According to r2SCAN+rVV10, ordered Mg₀.₄Cd₀.₆S in Cmc2₁, #36 has a shear modulus of 18 GPa and an E of 48 GPa.
At the r2SCAN meta-GGA level, Be₂W₂C₃(0001) in P6₃/mmc, #194 shows a surface energy γ of 1.39 J/m^2.
At the r2SCAN+rVV10 level, Ag2Bi2O3 in P2 shows a net magnetization of 0.00 μB per atom.
At the r2SCAN meta-GGA level, Cu₃Ge in P6₃/mmc, #194 shows a V/N of 12.4 Å3/atom.
At the LAK level, Au₂P₂S₆ in C2/c, #15 shows a net magnetization of 0.00 μB per atom.
At the r2SCAN+rVV10 level, MgCaTe₂ in P3m1, #156 shows a V/N of 33.4 Å3/atom.
According to r2SCAN meta-GGA, Ca2HfCrC2N2 in P63/mmc has a V/N of 12.4 Å3/atom.
At the r2SCAN+rVV10 level, RbScS2 in R-3m shows a D_calc of 3.36 g/cm^3, an energy relative to competing phases of -59 meV per atom and an atomisation energy per atom of 4.81 eV atom⁻¹.